Computed values

[rev-vdW-DF2] elementary step HCOOH* + F* → HCOO* + HF* on Mo(110) (remark: this method missed its lab check; the top lies below the separated reactants or products): E_a relative to separately adsorbed reactants = 0.35 eV
[optB88-vdW//rev-vdW-DF2] the reaction CHCHC(CHC)CHC* + O* → CCHC(CHC)CHC* + OH* on Ni(111) (remark: the same calculation in rev-vdW-DF2 missed its lab check): E_a relative to separately adsorbed reactants = 1.36 eV
[r²SCAN+rVV10//rev-vdW-DF2] elementary step CCHCCHO* + O* → CCHCCO* + OH* on Ru(10-11) (remark: the same calculation in rev-vdW-DF2 missed its lab check): E_a relative to separately adsorbed reactants = 1.87 eV
[r²SCAN+rVV10//rev-vdW-DF2] *H2O + *Br → *HBr + *OH on MoSi2(10-11) (hexagonal, Si-terminated) (remark: the same calculation in rev-vdW-DF2 missed its lab check; the surface itself rearranges): E_a relative to separately adsorbed reactants = 0.60 eV
[rev-vdW-DF2] elementary step IrH(CO)3* + H* → Ir(CO)3* + H2* on Ir(111) (remark: this method missed its lab check; a lower path, on which other bonds change too, may exist): E_a relative to separately adsorbed reactants = 0.98 eV
[rev-vdW-DF2] Langmuir–Hinshelwood step HCOOH* + Cl* → HCOO* + HCl* on the (111) surface of Rh precovered with 6.0 Cl per nm², supercell area of 1.01 nm² (remark: this method missed its lab check on clean surfaces' barriers): E_a relative to separately adsorbed reactants = 0.87 eV, E_a of the reverse step, with the products adsorbed apart as the reference = 0.45 eV, transition-state destabilization relative to the clean surface, both energies referenced to the gas (positive = less stable) = 0.55 eV
[r²SCAN+rVV10//rev-vdW-DF2] reaction NiCp(NO)* + H* → Ni(NO)* + CpH* on Ni/Si-terminated NiSi(111) (remark: the same calculation in rev-vdW-DF2 missed its lab check; the path may rise further; a lower path, on which other bonds change too, may exist; only an estimate, as no saddle converged; further bonds break past the saddle): E_a relative to separately adsorbed reactants = 2.02 eV
[optB88-vdW//rev-vdW-DF2] reaction Ti(N(CH3)2)3(Cp)* + H* → Ti(N(CH3)2)2(Cp)* + HN(CH3)2* on Si-terminated C49-TiSi2(021) (axes a < c < b) (remark: the same calculation in rev-vdW-DF2 missed its lab check; the saddle is only one stage's, and another may be higher; DFT didn't follow the whole path): E_a relative to separately adsorbed reactants = 1.30 eV
[r²SCAN+rVV10//rev-vdW-DF2] the reaction Al(CH3CH(CH2)CH3)2* + RuCl2(CO)3* → Al(CH3CH(CH2)CH3)2Cl* + RuCl(CO)3* on Al-terminated RuAl(100) (remark: the same calculation in rev-vdW-DF2 missed its lab check): E_a relative to separately adsorbed reactants = 0.78 eV
[r²SCAN+rVV10//rev-vdW-DF2] WF6* + Si* -> WF5* + SiF* step on the Si-terminated tetragonal WSi2(112) slab (remark: the same calculation in rev-vdW-DF2 missed its lab check; DFT didn't follow the whole path): E_a relative to separately adsorbed reactants = 1.36 eV
[rev-vdW-DF2] H2O + I → HI + OH reaction with all species adsorbed on Al/Ir-terminated IrAl(110) (remark: this method missed its lab check; the saddle is mainly another motion than the bond's breaking): E_a relative to separately adsorbed reactants = 1.30 eV
[r²SCAN+rVV10//rev-vdW-DF2] the reaction TaHI4* + H* → TaI4* + H2* on Al-terminated Al3Ta(110) (remark: the same calculation in rev-vdW-DF2 missed its lab check): E_a relative to separately adsorbed reactants = 1.28 eV
[rev-vdW-DF2] Ti(C5H5)Cl3(ad) + Al(CH3)2(ad) → Ti(C5H5)Cl2(ad) + Al(CH3)2Cl(ad) on Al3Ti(110) (Al-terminated) (remark: this method missed its lab check; a lower minimum lies just before the saddle; further bonds break past the saddle; the top lies below the separated reactants or products): E_a relative to separately adsorbed reactants = -0.10 eV
[r²SCAN+rVV10//rev-vdW-DF2] the reaction SiCH3* + H* → CH4* + Si* on Ni-terminated δ-Ni2Si(100) (axes b < a < c) (remark: the same calculation in rev-vdW-DF2 missed its lab check): E_a relative to separately adsorbed reactants = 2.14 eV
[rev-vdW-DF2] adsorbed Si3H8 + adsorbed Cl → adsorbed SiH3SiH2SiH2 + adsorbed HCl on Si-terminated Mo3Si(110) (remark: this method missed its lab check): E_a relative to separately adsorbed reactants = 1.14 eV
[rev-vdW-DF2] reaction of adsorbed Al(CH3)3Cl with adsorbed Ti(CH3)Cl2 to give adsorbed Ti(CH3)2Cl2 and adsorbed Al(CH3)2Cl on Al-terminated γ-TiAl(110) (remark: this method missed its lab check; the saddle is only one stage's, and another may be higher; DFT didn't follow the whole path): E_a relative to separately adsorbed reactants = 0.22 eV
[optB88-vdW//rev-vdW-DF2] reaction Co(acac)* + H* → Co* + Hacac* on Co(0001), Hacac: acetylacetone (enol), acac: acetylacetonate (remark: the same calculation in rev-vdW-DF2 missed its lab check; only an estimate, as no saddle converged): E_a relative to separately adsorbed reactants = 1.31 eV
[rev-vdW-DF2] step in which adsorbed NbI5 and adsorbed SiH3 react to give adsorbed NbI4 and adsorbed SiH3I on Si-terminated NbSi2(10-12) (remark: this method missed its lab check; only an estimate, as no saddle converged): E_a relative to separately adsorbed reactants = 0.83 eV
[RPBE//rev-vdW-DF2] the reaction NH2* + O* → NH* + OH* on Cu(111): E_a relative to separately adsorbed reactants = 0.82 eV
[rev-vdW-DF2] reaction H2* + I* → HI* + H* on Si-terminated TiSi(210) (axes b < c < a) (remark: this method missed its lab check): E_a relative to separately adsorbed reactants = 1.42 eV